[DFT-PBEsol] alpha-cristobalite SiO2 (101) surface carrying 4.9 × 10¹⁴ single silanols/cm², band of the bend of OH bonded to Si (mixed with the Si-O stretch of OH bonded to Si; motion of the slab's own bonds; the lower in wavenumber of 2 such; 4 modes per cell) at the reacting site after the step O-H* + MoOCl4 → O-MoOCl3* + HCl, 1.6 nm² cell (remark: not checked against measurements; the product may have lower forms): infrared intensity per cell for polarization perpendicular to the surface = 110 km/mol
[r2SCAN+rVV10] a (001) superlattice of perovskite BaTiO3 and BaZrO3, 1 and 1 cation planes in turn, stress-free, space group Amm2 (remark: not checked against measurements): normalised weight w_O at the valence band edge = 0.99, proportion of the conduction band edge derived from titanium states = 0.68, proportion of the conduction band edge derived from zirconium states = 0.23, proportion of the conduction band edge derived from oxygen states = 0.07
[rev-vdW-DF2] surface reaction Al(CH3)2Cl_ad → Al(CH3)2_ad + Cl_ad on Al-terminated Al3Ti(110) in the presence of 8.6 coadsorbed Br per nm², 1.4 nm² cell (remark: this method missed its lab check on clean surfaces' barriers; the layer has a lower arrangement that the search missed; the surface itself rearranges; counts from the reactant's rearranged layer; the top may be too high, as its layer is in a higher form than the reactant's; may include a further rebuilding of the surface): transition-state energy relative to the gas-phase reactant = 1.10 eV
[PBEsol on HSE06 geometries] monoclinic hafnium oxide (P21/c), copper-strontium pair (Cu_i–Sr_Hf), charge 0, spin 1/2, about C1 symmetry, nucleus: Cu with 4 O at 1.90 to 1.93 Å and 2 Hf at 2.55 Å, part of the defect and with the most spin: N↑ − N↓ in the atom's Voronoi cell = 0.503 electrons
[optB88-vdW//rev-vdW-DF2] reaction IrCp(CO)2* → IrCp(CO)* + CO* on Ir(111) precovered with 5.6 CO per nm², 1.61 nm² cell (remark: the same calculation in rev-vdW-DF2 missed its lab check on clean surfaces' barriers; an adsorbate's ring lies on the surface, and has nearly left its metal): activation energy (E_a) relative to the adsorbed reactant state = 0.18 eV
[r2SCAN+rVV10] Cu(111) (clean), band of the bend of CH bonded to two C and Ru (mixed with the C-C stretch of CH bonded to two C and Ru; the highest in wavenumber of 6 such; 2 modes per cell) at the reacting site after the step RuCp2 → Ru(C5H5)* + C5H5*, 0.9 nm² cell (remark: not checked against measurements; the product may have lower forms): infrared intensity per cell for polarization perpendicular to the surface = 0.0 km/mol
[HSE06-D3(BJ)//r2SCAN+rVV10] LaF3(0001), ligand transfer F* + AlCl(CH3)2 → CH3* + AlFCl(CH3), which hands CH3 to a top La atom (originally bonded to 9 F; already with 1 CH3 in place of as many F), 1.33 nm² cell (remark: r2SCAN+rVV10 missed its lab check on barriers; a higher saddle may lie on the way; a lower path may exist): E_a from the adsorbed state = 2.14 eV, transition-state energy vs. reactants at infinite separation = 0.20 eV, backward barrier from the adsorbed product state = 0.61 eV
[ωB97M-V/C-PCM//B3LYP-D4] SiF3-OGe(OH)3 (SiGe-oxide cluster model), Si-O bond hydrolysis (aq), H3PO4-assisted, 3 further explicit waters, etchant at 1 mol/L, associative path (remark: this method missed its lab check): reactant-complex free energy at 25 °C, referenced to the free reactants = 20.3 kJ/mol
[r2SCAN+rVV10] hexagonal La2O3(0001) surface, bare, etch step *OH + *OH → *O + H2O(g) (H2O forming from OH and a neighbouring OH; once the site has reacted with 2 HCl), 1.20 nm² cell (remark: other bonds change too; charges from the smooth valence density): Bader effective charge of the reacting H atom at the reaction's saddle point = 0.63 e
[DFT-r2SCAN] zircon (ZrSiO4), interstitial nitrogen atom, in the lowest form on its migration path (remark: a rival form or path lies close; not checked against measurements): lowest principal value of the force dipole tensor at defect charge q = -3, Fermi level at the top of the valence band (positive when it dilates the crystal) = 4.5 eV, intermediate principal value of the elastic dipole tensor (positive = expansive) for charge state -3, Fermi level at the VBM = 6.6 eV, P_max(q = -3, E_F = E_VBM), largest eigenvalue of the elastic dipole tensor (positive = expansion) = 19.8 eV
[r2SCAN ΔSCF on HSE06 geometries] all-amorphous HfO2-on-Al2O3 stack, O atom (bonded to 3 Al at 1.80 to 1.86 Å; 4.1 Å from the defect's centre; 2.8 Å into the amorphous Al2O3 from the interface) at interstitial H (charge -1; 0.1 Å into the amorphous HfO2 from the interface) in a stack (remark: atoms' shifts narrowly missed their lab check; one small model of the interface; includes a wider rearrangement of the stack): ΔE_B(O 1s) referenced to the average line position inside the a-Al2O3 layer without the defect = -0.34 eV
[RPBE//rev-vdW-DF2] atomic Cu adsorbed on Al-terminated θ-CuAl2(001) precovered with 6.8 I per nm², 1.46 nm² cell (remark: the same calculation in rev-vdW-DF2 missed its lab check on clean surfaces; the surface itself rearranges; an adsorbed atom has sunk below the surface; an adsorbed state may be short-lived): E_form relative to bulk Cu = -0.27 eV, change in E_ads with respect to the pristine surface (positive = less strongly bound) = -0.59 eV
[DFT-PBEsol] Ba,Nb-codoped polar orthorhombic HfO2 (Pca2₁) with 6.25% Ba and 12.5% Nb on the cation sites, stress-free, one quasi-random Hf26Nb4Ba2O64 cell, uniform polarization reversal through the tetragonal structure (remark: the same calculation in r2SCAN+rVV10 missed its lab check; real films switch at far lower fields): intrinsic coercive field from the maximum slope of the switching path, forward = 12.2 MV/cm, ideal coercive field from the steepest point of the switching energy profile, backward = 13.1 MV/cm
[DFT-PBEsol] perovskite SrZrO3 with 1 Sc for Zr and 1 Ta for Zr in 8 formula units, lowest arrangement found, stress-free, space group P-1, pseudocubic axes a ≤ b ≤ c (remark: not checked against measurements): unit cell parameter a = 4.068 Å, cell length b = 4.073 Å, c lattice parameter = 4.075 Å, V_cell/Z = 67.51 Å³, average bond angle at the anions bridging octahedra = 156.2 deg, maximum lattice angle deviation from 90° = 0.5 deg
[RPBE on r2SCAN geometries] AlIr (Pm-3m), rhodium atom occupying an aluminum lattice site (remark: not checked against measurements; may not be converged with the cell's size): solution energy of Rh relative to bulk Rh and bulk Al = 2.48 eV
[PBEsol ΔSCF on r2SCAN geometries] HfO2 (monoclinic, (001) orientation) between TiN(111) electrode layers, O atom (bonded to 2 Hf at 2.15 to 2.17 Å and 3 Ti at 2.15 to 2.42 Å; 3.1 Å from the defect's centre; 1.4 Å outside the electrode's outer plane) at interstitial N (1.4 Å outside the electrode's outer plane) in a stack (remark: atoms' shifts narrowly missed their lab check; one small model of the interface): O 1s binding energy shift with respect to the same atom without the defect = 0.10 eV, O 1s chemical shift due to initial-state effects, relative to the same atom in the defect-free system = 0.08 eV, O 1s ΔBE, final-state part (with defect minus without, same atom) = 0.02 eV
[DD-r2SCAN] m-zirconia, titanium-calcium pair (Ti_Zr–Ca_Zr), in its lowest form at each charge (remark: the pair may not be bound; not checked against measurements): defect relaxation volume in charge state -3 at E_F = E_VBM = 9.7 Å³, relaxation volume in charge state -3 with the Fermi level at the conduction band minimum = 8.8 Å³
[DD-r2SCAN] wurtzite gallium nitride (P63mc), vacancy-sulfur pair (Vac_N–S_N), net spin 0 μB at charge +2 and 1 μB at charge +1 (remark: the pair isn't bound at some charges; such values missed their lab check): Franck–Condon energy E_FC in final charge state +2, from the ground-state geometry of initial charge state +1 = 0.79 eV, mean number of phonons emitted (Huang–Rhys factor) on relaxing in charge state +2 from the charge +1 geometry = 30, ħω_eff, charge state q = +2, along the +2/+1 configuration coordinate = 23 meV, Franck–Condon energy E_FC in final charge state +1, from the ground-state geometry of initial charge state +2 = 0.75 eV, mean number of phonons emitted (Huang–Rhys factor) on relaxing in charge state +1 from the charge +2 geometry = 28, ħω_eff, charge state q = +1, along the +2/+1 configuration coordinate = 23 meV
[DFT-r2SCAN] gold (Au) (Fm-3m), freestanding 0.71-nm-thick (111)-oriented thin film, 3 atomic layers, with 6.8 O atoms/nm² adsorbed in an ordered layer on the top face (remark: this method missed its lab check on elements' work functions; partly reconstructed from the ideal cut; the adsorbed layer is unstable against desorbing as molecules): work function Φ averaged over both faces = 5.78 eV
[r2SCAN+rVV10] short-circuited ZrN(111)/Hf0.5Zr0.5O2(001)/ZrN(111) capacitor with a polar Pca2_1 film and N-terminated electrodes, 8 cation planes thick, ordered alloy, rock-salt ZrN strained to fit the film, abrupt single-domain model, polarization counted from cubic fluorite (remark: this method missed its lab check; the electrode is strained by up to 6.7%; an electrode reconstructed; includes any change in the interface's bonding): change in electron Schottky barrier height on polarization reversal (P away from minus toward the electrode) = -0.49 eV, effective screening length λ = -0.036 Å
[LAK on r2SCAN geometries] sulfur-doped β-Ga2O3 (C2/m) at a doping level of 6.3×10²⁰ cm⁻³ (1.11% of the oxygen sites), periodic array of neutral dopants, site beside 3 Ga (1 of them tetrahedral), at the undoped r2SCAN lattice, no spin-orbit coupling (remark: not checked against measurements): free carriers per dopant in the host bands = 0.00
[r2SCAN+rVV10] layered hexagonal (held flat) AlN with Be on 12.5% of the cation sites and Sn on 12.5% of the cation sites, stress-free, one quasi-random Al36Be6Sn6N48 cell: effective number of nearest neighbors of Al = 4.2, mean bond distance of Al to its bonded neighbours = 1.926 Å, effective number of nearest neighbors of Sn = 4.5, mean bond distance of Sn to its bonded neighbours = 2.058 Å, effective number of nearest neighbors of Be = 3.3, mean bond distance of Be to its bonded neighbours = 1.822 Å
[transition-state theory on PBEsol] lone Sn ad-atom on Ru(10-10) (remark: the same calculation in r2SCAN+rVV10 missed its lab check on barriers): site-to-site jump frequency per path along the easiest direction at 25 °C = 2e+08 s⁻¹, site-to-site jump frequency per path along the easiest direction at 100 °C = 1.4e+09 s⁻¹, site-to-site jump frequency per path along the easiest direction at 250 °C = 1.2e+10 s⁻¹, site-to-site jump frequency per path along the easiest direction at 400 °C = 4.2e+10 s⁻¹
[TASK on r2SCAN geometries] diamond (Fd-3m) with Si on 0.781% of the C sites (1.4×10²¹ cm⁻³), periodic array of neutral dopants, at the undoped r2SCAN lattice, no spin-orbit coupling (remark: not checked against measurements): ΔE of the lowest split CBM level (doped minus undoped) = -0.038 eV, unfolded spectral weight of the lowest component of the split conduction band minimum = 61 %, shift with doping of the next-to-lowest level of the split conduction band minimum (CBM) = 0.024 eV, spectral weight of the second-lowest sublevel of the split CBM = 37 %